Formula & Theory & Interface energy [J/m²] \\
\hline
Ti3Rh5 on Ga2AsSb(001) & r2SCAN meta-GGA & 0.64 \\